{"compound": "GaP (gallium phosphide)", "system": "hafnium substitutional on gallium adjacent to a gallium vacancy, in the lowest form on its migration path", "method": "DFT (r2SCAN)", "remark": "a rival form or path lies close; not checked against measurements", "minimum eigenvalue of the elastic dipole tensor P(q = -2), electron chemical potential at the VBM (positive for a defect that expands the host) [eV]": -7.4, "middle of the three eigenvalues of the elastic dipole P, charge state q = -2, Fermi level pinned at the VBM, P > 0 for expansion [eV]": -3.2, "highest elastic dipole principal value for the defect with charge -2, Fermi level at the top of the valence band (expansion positive) [eV]": 0.1}
{"compound": "diamond (carbon)", "system": "substitutional mercury atom, charge 0, spin 1, about C2v symmetry, nucleus: Hg with 4 C at 1.91 to 1.96 Å, part of the defect, 1.96 Å from the atom with the most spin", "method": "hybrid DFT (HSE06)", "site spin magnetisation (Voronoi-cell integration) [electrons]": 0.285, "PAW-sphere s spin population of the atom [electrons]": -0.018, "integrated p spin density inside the atomic PAW sphere [electrons]": 0.269, "d-orbital spin population in the atom's PAW sphere [electrons]": 0.152}
{"compound": "(101)-oriented alpha-cristobalite SiO2 with 4.9 Q3 Si-OH surface sites per nm²", "system": "band of the Si-O stretch of OH bonded to Si (the higher in wavenumber of 2 such; one mode per cell) at the reacting site after the step O-H* + Hf(MeCp)2Me(OMe) → O-Hf(MeCp)Me(OMe)* + MeCpH, 1.6 nm² cell", "method": "DFT (PBEsol)", "remark": "such values missed their lab check in r2SCAN+rVV10; the product may have lower forms", "harmonic frequency ω [cm⁻¹]": 944}
{"compound": "polar Pca2_1 Hf0.5Zr0.5O2(001) slab between the (110) faces of two tungsten electrodes shorted together", "system": "8 cation planes thick, ordered alloy, bcc W strained to fit the film, abrupt single-domain model, polarization counted from cubic fluorite, with Sr in place of all the outermost cations and 1 O removed for each outermost cation at its top interface, polarized away from the top interface", "method": "RPBE on r²SCAN+rVV10 geometries", "remark": "the same calculation in HSE06 missed its lab check", "n-type SBH (polarization away from the interface) [eV]": 0.91, "electron injection barrier at the electrode to which the polarization points [eV]": 1.86, "hole barrier Φh at the interface with negative bound polarization charge [eV]": 3.26, "hole injection barrier at the electrode to which the polarization points [eV]": 2.31}